Computed values

crystal	space group	experimental value	method	result
orthorhombic CaSbO2Cl	Pbcm, orthorhombic	-	r2SCAN meta-GGA	density 4.41 g/cm³; cohesive energy 4.60 eV/atom
rock-salt LuBi	Fm-3m	-	r2SCAN meta-GGA	density 10.69 g/cm³; energy above competing phases -310 meV/atom; cohesive energy 4.22 eV/atom; states at Fermi level 0.11 per eV per atom
hexagonal EuB2O3F2	P6_3cm, hexagonal	-	r2SCAN meta-GGA	density 5.46 g/cm³; energy above competing phases 37 meV/atom; cohesive energy 6.20 eV/atom
CuFeF5	P2/m	-	DFT (PBE)	density 3.31 g/cm³; energy above competing phases 32 meV/atom; cohesive energy 3.91 eV/atom
orthorhombic Pb(OH)2	Fdd2, orthorhombic	Pb(OH)2 (phase not stated): density = 5.69 g/cm³	r2SCAN+rVV10	density 6.39 g/cm³; cohesive energy 3.81 eV/atom
cubic WCl3	Pm-3m, cubic	-	r2SCAN+U+rVV10	density 4.10 g/cm³; energy above competing phases 318 meV/atom
rhombohedral NiHf(BO3)2	R-3, rhombohedral	-	DFT (PBE)	density 5.95 g/cm³; energy above competing phases 49 meV/atom; cohesive energy 6.58 eV/atom
orthorhombic Rb10Li4Fe5O20	Cmc2_1, orthorhombic	-	r2SCAN+U	density 3.73 g/cm³; energy above competing phases 43 meV/atom
Ba4Nb2WO12	R3m	-	r2SCAN meta-GGA	density 6.78 g/cm³; energy above competing phases -2 meV/atom; cohesive energy 6.42 eV/atom
tetragonal AlVO4	I4_1md, tetragonal	-	r2SCAN+rVV10	density 4.26 g/cm³; energy above competing phases 65 meV/atom; cohesive energy 6.17 eV/atom
hexagonal TmHCl2	P6_3/mmc, hexagonal	-	optB86b-vdW	density 5.35 g/cm³; energy above competing phases -44 meV/atom
LiCaPaF8	I-4	-	r2SCAN meta-GGA	density 4.74 g/cm³; energy above competing phases 0 meV/atom; cohesive energy 5.50 eV/atom
orthorhombic CsScO2	Cmce, orthorhombic	-	DFT (PBE)	density 3.77 g/cm³; energy above competing phases -17 meV/atom; cohesive energy 5.42 eV/atom
monoclinic RaThBr6	C2/c, monoclinic	-	r2SCAN+rVV10	density 5.21 g/cm³; energy above competing phases 49 meV/atom; cohesive energy 4.24 eV/atom
monoclinic Sc4Ni5Ga3	Pm, monoclinic	-	DFT (PBE)	density 6.09 g/cm³; energy above competing phases 38 meV/atom; cohesive energy 4.60 eV/atom; states at Fermi level 0.66 per eV per atom
orthorhombic NaBiSI2	Cmcm, orthorhombic	-	r2SCAN meta-GGA	density 5.29 g/cm³; energy above competing phases 80 meV/atom; cohesive energy 2.57 eV/atom
anhydrite II (CaSO4)	-	density = 2.96 g/cm³ (orthorhombic, 298 K), cohesive energy = 4.9883 eV per atom (298 K, enthalpy of atomisation at 298.15 K)	r2SCAN meta-GGA	density 2.97 g/cm³; energy above competing phases -255 meV/atom; cohesive energy 5.13 eV/atom
monoclinic NaCoSi2O6	C2/c, monoclinic	-	r2SCAN meta-GGA	density 3.91 g/cm³; energy above competing phases 37 meV/atom; cohesive energy 5.65 eV/atom
trigonal NiGa2Se4	P-3m1, trigonal	-	r2SCAN+rVV10	density 5.42 g/cm³; energy above competing phases -15 meV/atom; cohesive energy 3.72 eV/atom
trigonal Fe15MoO24	P3m1, trigonal	-	r2SCAN+U	density 5.00 g/cm³; energy above competing phases 53 meV/atom
FeF3	P63/mmc	FeF3 (D0_12, R-3c): density = 3.52 g/cm³	r2SCAN+U	density 3.25 g/cm³; energy above competing phases 152 meV/atom
monoclinic Rb3FeO3	C2/m, monoclinic	-	r2SCAN meta-GGA	density 4.27 g/cm³; energy above competing phases 1 meV/atom; cohesive energy 3.77 eV/atom
CaLa2ZrO6	P21/c	-	r2SCAN meta-GGA	density 5.75 g/cm³; cohesive energy 6.92 eV/atom
tetragonal LuRe2B2C	I4/mmm, tetragonal	-	r2SCAN meta-GGA	density 12.75 g/cm³; energy above competing phases 293 meV/atom; cohesive energy 6.76 eV/atom; states at Fermi level 0.45 per eV per atom